At the hybrid DFT (HSE06) level, the (11-20) face of BaZnGe (barium zinc germanide) [P6_3/mmc, no. 194] (4.4 Å slab) shows a calculated band gap of 0.84 eV.
According to hybrid DFT (HSE06), the (11-20) face of In3Al2N4As [R3m, no. 160] (3.5 Å slab) has a conduction band minimum below the vacuum level of 3.59 eV.
At the DFT (r2SCAN) level, Hf2AsP [R3m, no. 160] shows a unit-cell edge length a of 3.677 angstrom, a c of 19.22 angstrom, a density of 10.25 g cm⁻³, a mean nearest-neighbour (NN) spacing of 2.608 angstrom and a shortest interatomic distance of 2.555 angstrom.
According to BEEF-vdW, Ta5Ru6Ni intermetallic [Immm, no. 71] has a calculated band gap of 0.00 eV.
At the DFT (r2SCAN) level, Ga13CN [R3m] (remark: doubtful: the cell and its end members may not have kept one structure) shows a ΔE_mix vs. R-3m Ga13C2 and R-3m Ga13N2 of -17.28 meV per atom.
At the hybrid DFT (HSE06) level, the (100) face of BaPdInSn2 intermetallic [I4mm, no. 107] (9.7 Å slab) (remark: doubtful: it includes the strain energy of another functional's geometry) shows a specific surface energy of 0.66 J/m².
At the hybrid DFT (HSE06) level, the (11-20) face of V4ZnAlC2 (vanadium zinc aluminum carbide) [P-6m2, no. 187] (7.2 Å slab) (remark: doubtful: it includes the strain energy of another functional's geometry) shows a specific surface energy of 2.89 J/m².
According to rVV10, a sheet of Nb2CSTe [P3m1] (1 layer) has a cleavage energy Ecl of 0.61 J/m².